Calculations on dissociative electron capture by OF to give O + F⁻ in the gas phase with ωB97M-V//ωB97X-D3(BJ) (remark: not checked against measurements) yield a thermochemical onset at 0 K of -1.05 eV. Calculations on the gas-phase dissociative electron attachment e⁻ + CH2(SiMe3)2 → CH2SiMe3 + SiMe3⁻ (parent molecule: bis(trimethylsilyl)methane) with ωB97M-V//ωB97X-D3(BJ) (remark: not checked against measurements) yield a thermochemical onset at 0 K of 3.11 eV. Calculations on the gas-phase dissociative electron attachment e⁻ + AlH(OH2) → Al(OH2) + H⁻ with PBE0-D3(BJ)//ωB97X-D3(BJ) (remark: not checked against measurements; a structure keeps a stray imaginary mode) yield a thermochemical onset at 0 K of 2.33 eV. With B2GP-PLYP-D3(BJ)//ωB97X-D3(BJ), we obtain for the gas-phase dissociative electron attachment e⁻ + HfF(NMe2)2 → Hf(NMe2)2⁻ + F (remark: not checked against measurements) a thermochemical onset at 0 K of 6.77 eV. With ωB97M-V//ωB97X-D3(BJ), we obtain for the gas-phase ion-pair formation e⁻ + Al(tBu)3 → Al(tBu)2⁻ + tBu⁺ + e⁻ (remark: not checked against measurements) a thermochemical onset at 0 K of 8.38 eV. Calculations on the gas-phase dissociative ionization e⁻ + BCl3(OMe2) → BCl2(OMe2)⁺ + Cl + 2 e⁻ with PBE0-D3(BJ)//ωB97X-D3(BJ) (remark: not checked against measurements) yield a thermochemical onset at 0 K of 10.13 eV. With ωB97M-V//ωB97X-D3(BJ), we obtain for O atom elimination from IrO2I upon gas-phase electron capture to leave the IrOI⁻ anion (remark: not checked against measurements; unsure, as CCSD(T) disagrees; a ground state's spin is unsure) a thermochemical onset at 0 K of 2.16 eV. Calculations on the gas-phase ion-pair formation e⁻ + YMe2 → YMe⁺ + CH3⁻ + e⁻ with CCSD(T)//ωB97X-D3(BJ) (remark: not checked against measurements) yield a thermochemical onset at 0 K of 8.41 eV. With B2GP-PLYP-D3(BJ)//ωB97X-D3(BJ), we obtain for the gas-phase dissociative electron attachment e⁻ + Ru(C2H4)(CO)2 → Ru(C2H4)(CO)⁻ + CO (remark: not checked against measurements; spin-contaminated) a thermochemical onset at 0 K of 0.90 eV. Calculations on the gas-phase dissociative ionization e⁻ + ZrCp(OH)2 → ZrCp(OH) + OH⁺ + 2 e⁻ with B2GP-PLYP-D3(BJ)//ωB97X-D3(BJ) (remark: not checked against measurements) yield a thermochemical onset at 0 K of 18.41 eV. Calculations on F⁻ formation from gaseous SiF3(O2CH) by electron-induced ion-pair dissociation, leaving SiF2(O2CH)⁺ with CCSD(T)//ωB97X-D3(BJ) (remark: not checked against measurements) yield a thermochemical onset at 0 K of 10.74 eV. Calculations on the gas-phase ion-pair formation e⁻ + SnMe3(dmae) → SnMe2(dmae)⁺ + CH3⁻ + e⁻ (dmae: 2-dimethylaminoethoxo) with ωB97M-V//ωB97X-D3(BJ) (remark: not checked against measurements) yield a thermochemical onset at 0 K of 7.71 eV. Calculations on the gas-phase EI fragmentation pathway MoO2S + e⁻ → MoOS + O⁺ + 2e⁻ with r2SCAN-D4//ωB97X-D3(BJ) (remark: not checked against measurements) yield a thermochemical onset at 0 K of 19.71 eV. Calculations on the gas-phase dissociative ionization e⁻ + IrCp(C2Me2) → Ir(C2Me2)⁺ + Cp + 2 e⁻ (C2Me2: 2-butyne) with PBE0-D3(BJ)//ωB97X-D3(BJ) (remark: not checked against measurements; a ground state's spin is unsure) yield a thermochemical onset at 0 K of 11.74 eV. Calculations on OH⁻ formation from RhO(OH) by gas-phase DEA with loss of neutral RhO with ωB97M-V//ωB97X-D3(BJ) (remark: not checked against measurements) yield a thermochemical onset at 0 K of 1.33 eV. Calculations on the gas-phase dissociative ionization e⁻ + Zr(NMe2)4 → Zr(NMe2)3⁺ + NMe2 + 2 e⁻ with B2GP-PLYP-D3(BJ)//ωB97X-D3(BJ) (remark: not checked against measurements) yield a thermochemical onset at 0 K of 8.94 eV.